DFT results

| compound | symmetry | case | theory | remark | result |
|---|---|---|---|---|---|
| Pr2(HPO3)3·H2O | #14 | point defect Cl_O, 4e Wyckoff site, (x, y, z) = (0.34, 0.12, 0.8) | r2SCAN with HSE06 band edges | 4f levels left out | (+/−) charge transition level above the VBM 4.71 eV; (+/−) charge transition level below the CBM 2.72 eV |
| C6H4CsNO3 | #14 | point defect V_N | DD-RSH-CAM | - | (+/0) charge transition level above the VBM 2.33 eV; (+/0) charge transition level below the CBM 3.24 eV; (0/−) charge transition level above the VBM 3.84 eV; (0/−) charge transition level below the CBM 1.74 eV |
| hexagonal La2O3 | P-3m1 | C on O's site | PBE0 | the host may rearrange around C_O(+2) | (2+/0) charge transition level above the VBM 3.37 eV |
| Be2Ge2AsP3 | #5 | point defect Al_Ge | DFT-HSE06 | - | (0/−) charge transition level above the VBM 0.04 eV; (0/−) charge transition level below the CBM 1.45 eV |
| Y2Si2O7 | #11 | point defect C_O, 2e Wyckoff site, (x, y, z) = (0.99, 0.25, 0.34) | DFT-HSE06 | further charges may be stable | (−/2−) charge transition level above the VBM 4.33 eV; (−/2−) charge transition level below the CBM 2.74 eV |
| SrZnF4 | #88 | point defect Li_Sr | DD-RSH-CAM | - | (+/0) charge transition level above the VBM 2.44 eV; (+/0) charge transition level below the CBM 9.41 eV; (0/−) charge transition level above the VBM 3.92 eV; (0/−) charge transition level below the CBM 7.93 eV |
| Si2(CN2)N2 | #41 | point defect Al_C | DFT-HSE06 | further charges may be stable | (2+/+) charge transition level above the VBM 0.82 eV; (2+/+) charge transition level below the CBM 4.97 eV; (+/0) charge transition level above the VBM 1.37 eV; (+/0) charge transition level below the CBM 4.42 eV; (0/−) charge transition level above the VBM 2.15 eV; (0/−) charge transition level below the CBM 3.64 eV |
| orthorhombic SrSnO3 | #62 | point defect H_i | DD-RSH-CAM | - | (+/0) charge transition level above the VBM 4.83 eV; (+/0) charge transition level below the CBM 0.02 eV |
| La2O2Te | #139 | point defect V_Te | DFT-HSE06 | further charges may be stable | (2+/+) charge transition level above the VBM 1.73 eV; (2+/+) charge transition level below the CBM 1.04 eV; (+/0) charge transition level above the VBM 2.27 eV; (+/0) charge transition level below the CBM 0.51 eV |
| ZnBeSe2 | #122 | point defect V_Se | r2SCAN with HSE06 band edges | further charges may be stable | (2+/0) charge transition level above the VBM 1.31 eV; (2+/0) charge transition level below the CBM 2.30 eV; (0/2−) charge transition level above the VBM 2.96 eV; (0/2−) charge transition level below the CBM 0.65 eV |
| monoclinic ZrO2 | #14 | Cl_O-N_O | DFT-HSE06 | the host may rearrange around Cl_O–N_O(+2) | (3+/2+) charge transition level above the VBM 1.81 eV; (3+/2+) charge transition level below the CBM 3.40 eV; (2+/0) charge transition level above the VBM 1.86 eV; (2+/0) charge transition level below the CBM 3.35 eV |
| alpha-quartz SiO2 | P3221 | interstitial O next to interstitial O | DFT-HSE06 | - | (+/0) charge transition level above the VBM 0.82 eV; (+/0) charge transition level below the CBM 6.96 eV; (0/−) charge transition level above the VBM 4.24 eV; (0/−) charge transition level below the CBM 3.54 eV; (−/2−) charge transition level above the VBM 5.23 eV; (−/2−) charge transition level below the CBM 2.55 eV |
| CaP | #189 | point defect C_P, 2e Wyckoff site, (x, y, z) = (0, 0, 0.3) | DFT-HSE06 | - | (+/0) charge transition level above the VBM 0.33 eV; (+/0) charge transition level below the CBM 0.67 eV; (0/−) charge transition level above the VBM 0.82 eV; (0/−) charge transition level below the CBM 0.18 eV |
| K2AgSbS4 | #34 | point defect V_Ag, 2a position with (x, y, z) = (0, 0, 0.51) | r2SCAN+rVV10 with HSE06 band edges | further charges may be stable | (0/−) charge transition level above the VBM 0.37 eV; (0/−) charge transition level below the CBM 1.83 eV |
| CdSiAsP | I212121 | Al on Si's site | r2SCAN with HSE06 band edges | - | (0/−) charge transition level above the VBM 0.03 eV; (0/−) charge transition level below the CBM 1.82 eV |
| příbramite (CuSbSe2) | Pnma | Se vacancy, site 4c at 0.12 0.25 0.32 | DD-RSH-CAM | further charges may be stable | (2+/0) charge transition level above the VBM 0.59 eV; (2+/0) charge transition level below the CBM 0.72 eV |